Computed values

compound  space group  system  theory  result
Co3NiO8  R-3m  neutral Ni-on-Co antisite, 24-atom cell  DFT-HSE06  density of states within about 0.4 eV of the Fermi level 0.000 states/eV per atom; net spin moment of the cell 5 μB; largest spin moment on one atom 1.084 μB
VSe2  P6_3/mmc, No. 194  neutral v_V defect (site 1 of 2), 36-atom cell  rVV10  density of states within about 0.4 eV of the Fermi level 0.588 states/eV per atom; spin polarisation near the Fermi level -9.06 %; net spin moment of the cell 7.8 μB; largest spin moment on one atom 0.930 μB